When a La_Ba center (5-fold site) in Ba₅Al₅Si (P-6m2, hexagonal) (sublattice concentration 1/15) is calculated with DFT (r2SCAN), the lattice parameter along the a axis is 5.972 Å, the lattice parameter c is 11.03 Å, the ⟨dNN⟩ (dopant site, 5-fold coordination) is 3.288 Å and the per-atom volume change ΔV/V0 is -1.558 %.